DFT results

| formula | case | functional | remark | infrared intensity per cell for polarization perpendicular to the surface [km/mol] |
|---|---|---|---|---|
| α-quartz SiO₂(10-10) with 7.6 vicinal SiOH/nm² | band of the symmetric C-H stretch of CH3 bonded to Si (3 modes per cell) at the reacting site after the step O-H* + SiMe3(NMe2) → O-SiMe3* + HNMe2, cell area 1.3 nm² | rev-vdW-DF2 | not checked against measurements; the product may have lower forms | 9.0 |